the reaction WI2* → WI* + I* on W(110) by RPBE//rev-vdW-DF2 (remark: a bond is so stretched that an adsorbate may be little more than its pieces; the barrier may be too low, as DFT didn't follow the whole path) → activation barrier from the adsorbed reactant 0.11 eV
rhombohedral lead zirconate titanate 50/50 (Pb2ZrTiO6) (R3m), niobium atom occupying a lead lattice site (Nb_{Pb}), at the 3a Wyckoff position, CN = 9 (O), d_avg = 2.77 Å, Δμi = 0 for all exchanged species, referenced to the pure elements by HSE06 (remark: a hybrid suits this metal reservoir poorly; not checked against measurements) → formation energy with Fermi level at valence band top (charge -1) 3.75 eV
4H-carborundum, boron–germanium defect pair (B_{C}–Ge_{Si}), 4H, charge +1, S = 1, hexagonal Si site and quasi-cubic C site, approximately C1 symmetry by r²SCAN on HSE06 geometries (remark: the ground state is unsure) → net spin on all the B atoms 0.47 electrons, net spin on all the C atoms 1.25 electrons, net spin on all the Ge atoms 0.07 electrons, net spin on all the Si atoms 0.21 electrons
six-coordinate site of α-AlF3(01-12), reaction Al(tfac)3* → Al vacancy + Al(tfac)3(g) (tfac = trifluoroacetylacetonate) at a top Al atom (originally bonded to 6 F), surface area of 1.92 nm² per cell by HSE06-D3(BJ)//r²SCAN+rVV10 (remark: not checked against measurements; a state may be metastable) → desorption energy of the etch product 3.32 eV
In-Ga-Zn oxide (amorphous, 1:4:1 metal atomic ratio), In atom (bonded to 4 O; 3.24 Å from the defect) at an O vacancy holding two H (charge 0; as two H on metals; the missing O was bonded to 3 Ga; nearest metals Ga at 2.1 Å, Ga at 2.3 Å, Ga at 2.9 Å, Zn at 3.0 Å and Ga at 3.2 Å) by HSE06 on r²SCAN geometries (remark: such values missed their lab check, which had only other elements; a learned potential made the glass; includes a lasting rearrangement of the glass) → quadrupole coupling C_Q of ¹¹⁵In 215 MHz
Si (001) (2×1 phase, H-capped elsewhere), band of the Si-Cl stretch of Cl bonded to Si (mixed with the motion of the slab's own bonds; rock of SiH3 bonded to Si; one mode per cell) at the reacting site after the step SiH3Cl(g) → SiH3* + Cl* (at the two atoms of one dimer (bare Si and bare Si)), in-plane cell area of 2.4 nm² by PBEsol (remark: the product may have lower forms) → mean length of the stretching bonds 2.092 Å
amorphous indium-gallium oxide (1:2 In:Ga), Ga atom (bonded to 4 O; 3.53 Å from the defect) at an O vacancy with one H 3.4 Å away (charge +1; as H on metal; the missing O was bonded to 1 In and 3 Ga; the metals nearest to the vacant site are Ga at 1.8 Å, Ga at 2.0 Å, Ga at 2.2 Å, In at 2.7 Å and Ga at 3.3 Å) by HSE06 on r²SCAN geometries (remark: such values missed their lab check; a learned potential made the glass) → quadrupole coupling C_Q of ⁷¹Ga 27.5 MHz
polar orthorhombic (Pca21) Hf0.5Zr0.5O2 with Ga on 12.5% of the cation sites and compensating vacancies on 3.12% of the O sites, (111) film at 0% biaxial strain, one quasi-random Hf14Zr14Ga4O62 cell, lowest unconstrained path found for polarization reversal in 32 formula units by r2SCAN (remark: not checked against measurements) → switching barrier 79.8 meV per formula unit
tetragonal copper dialuminide (CuAl2) (I4/mcm), lanthanum atom occupying a copper lattice site (La_{Cu}) by PBEsol on r²SCAN geometries (remark: not checked against measurements; the whole cell distorts, so it may depend on the cell's size) → solution energy (against bulk La and bulk Cu) 3.16 eV
(0001)-oriented wurtzite GaN between shorted (110)-oriented niobium electrodes, 8 cation planes thick, bcc Nb strained to fit the film, single domain, planes counted from the interface that the polarization points away from by r²SCAN+rVV10 (remark: not checked against measurements; an electrode reconstructed; an interface reacted) → mean cation Bader charge in cation plane 1 0.84 e, mean cation Bader charge in cation plane 2 1.62 e, mean cation Bader charge in cation plane 3 1.62 e, mean cation Bader charge in cation plane 4 1.62 e, mean cation Bader charge in cation plane 5 1.62 e, mean cation Bader charge in cation plane 6 1.62 e
fluorinated β-Ga2O3 (010) surface with an F coverage of 11.6 nm⁻², ligand transfer F* + Ga(NMe2)3 → NMe2* + GaF(NMe2)2, which hands NMe2 to a top Ga atom (originally bonded to 3 F and 2 O), surface area of 1.37 nm² per cell by r²SCAN+rVV10 (remark: this method missed its lab check on barriers; a higher saddle may lie on the way; the surface is metastable, as it has a lower form) → activation barrier (from the adsorbed state) 1.48 eV, transition-state energy (relative to the separated reactants) -2.45 eV, reverse barrier (from the adsorbed products) 1.37 eV, overall barrier (largest rise from any state to a later one, desorption included) 2.71 eV
reaction between H3PO4 and Zr(OH)(OSiH3)3 in aqueous solution giving Zr(OH)(OSiH3)2(OP(O)(OH)2) and SiH3(OH), 1 M undissociated species in pure water, implicit solvent only by ωB97M-V/SMD//B3LYP-D4 (remark: checked against only a few measurements) → Gibbs energy of reaction at 25 °C -2.3 kJ/mol, electronic energy of reaction -17.5 kJ/mol